DFT results

TiSi₂O₆ [C222], point defect N_O (next to 2 Si), 16.7% N substitution / PBE / net spin moment of the cell: 1 μB / largest spin moment on one atom: 0.279 μB
MoWS4 [P-3m1], Sb substituting for W, 1 in 8 / optB88-vdW (remark: doubtful) / net spin moment of the cell: 0.921 μB
thiospinel MgCr₂S₄, point defect Pd_Cr, 25% Pd substitution / WC (remark: doubtful: the moment doesn't fit the electron count, so bands are partly filled on this k-mesh) / net spin moment of the cell: 8.438 μB / largest spin moment on one atom: 2.752 μB
Mg2SnSiN4 [Pc], neutral N vacancy (site 1 of 4), 32-atom cell / PBEsol / net spin moment of the cell: 1 μB / largest spin moment on one atom: 0.056 μB
Al₂NP [P3m1], point defect Si_Al (4-fold site), at a (0001) biaxial strain of -2% (ordered structure's axes), site fraction 1/18 / mBJ (remark: doubtful) / net spin moment of the cell: 0.000 μB / largest spin moment on one atom: 0.000 μB
beta-Si₃N₄ [P6₃/m], point defect Sb_Si, substitution level 1/12 / PBE+D3(BJ) (remark: doubtful) / net spin moment of the cell: 0.500 μB / largest spin moment on one atom: 0.242 μB
Cu₂InAlSe₄ [P3̄m1], neutral point defect V_In, 32-atom simulation cell / PBEsol (remark: doubtful) / net spin moment of the cell: 0.000 μB / largest spin moment on one atom: 0.000 μB
GeSn₂N₄ [Pm], point defect C_N (site 8 of 8), substitution level 1/16 / LDA / net spin moment of the cell: 1 μB / largest spin moment on one atom: 0.747 μB
gray Se, neutral point defect Hᵢ, 27-atom simulation cell / PBE+D3 (remark: doubtful) / net spin moment of the cell: 0.333 μB / largest spin moment on one atom: 0.161 μB
MgO [I4/mmm], P substituting for O, under +0.8% of biaxial strain in the (001) plane, 1 in 27 / r²SCAN+D3(BJ)-ATM / net spin moment of the cell: 1 μB / largest spin moment on one atom: 0.325 μB
ordered Ge₁.₅Si₁.₅N₄ [C2], point defect C_N (site 2 of 4), substitution level 1/16 / LAK / net spin moment of the cell: 1 μB / largest spin moment on one atom: 0.403 μB
2H-WSe₂, point defect Cl_Se, biaxial ε∥ = -0.5% on (0001), doping level 1/16 / PBE (remark: doubtful) / net spin moment of the cell: 0.000 μB / largest spin moment on one atom: 0.000 μB
Sc₂GaAlO₆ [R3], point defect Sn_Ga, substitution level 1/4 / r²SCAN+D3(BJ)-ATM / net spin moment of the cell: 1 μB / largest spin moment on one atom: 0.156 μB
MnNiZn₂Te₄ [Pmm2], point defect P_Te (next to 2 Mn and 2 Zn), biaxial ε∥ = +2% on (001) ≡ {001}_tet, 6.25% P / PBE (remark: doubtful: the moment doesn't fit the electron count, so bands are partly filled on this k-mesh) / net spin moment of the cell: 12.69 μB / largest spin moment on one atom: 4.021 μB
Cd6TeS3Se2 [Cm], neutral Cd vacancy (site 6 of 6), 36-atom cell / PBEsol+D3(BJ) (remark: doubtful) / net spin moment of the cell: 0.250 μB / largest spin moment on one atom: 0.036 μB
Cd2YBiO4Br2 [Pm], S substituting for Br (2-fold site), 25% S / PBEsol / net spin moment of the cell: 1 μB / largest spin moment on one atom: 0.370 μB
ordered Mg₀.₅Zn₀.₅O [P3m1], point defect N_O (next to 3 Mg and 1 Zn), 5.56% N-doped, under +0.8% (0001) epitaxial strain / PBE+D3 / net spin moment of the cell: 1 μB / largest spin moment on one atom: 0.634 μB
Y₂TaNbO₈ [C2], point defect N_O (site 2 of 4), 6.25% N substitution / PBEsol / net spin moment of the cell: 1 μB / largest spin moment on one atom: 0.239 μB
CaF2 [Fm-3m], neutral H interstitial, 24-atom cell / PBEsol / net spin moment of the cell: 1 μB / largest spin moment on one atom: 0.699 μB
3R-WS₂, point defect In_W, substitution level 1/16 / LDA (remark: doubtful) / net spin moment of the cell: 0.036 μB / largest spin moment on one atom: 0.003 μB
ordered GeS₀.₅Se₀.₅, point defect Al_Ge (next to 2 S and 1 Se) in a sheet, 25% Al substitution / LAK (remark: doubtful) / net spin moment of the cell: 1 μB
tetragonal PbO, point defect Ga_Pb, substitution level 1/16 / r²SCAN / net spin moment of the cell: 1 μB / largest spin moment on one atom: 0.245 μB
Rb₄Pd₃Ni₃S₈ [C2], point defect Cr_Ni (site 3 of 3), substitution level 1/6 / PBEsol / net spin moment of the cell: 4 μB / largest spin moment on one atom: 3.449 μB
HfS₃ [P2₁/m], point defect I_S (site 1 of 3), 4.17% I-doped, under +1.5% (001) epitaxial strain / LDA (remark: doubtful) / net spin moment of the cell: 0.214 μB / largest spin moment on one atom: 0.072 μB